Calculations on LuAlO3 in P2_1/m with r2SCAN yield an avg. NN distance at the Lu site (6 neighbors) of 2.233 Å.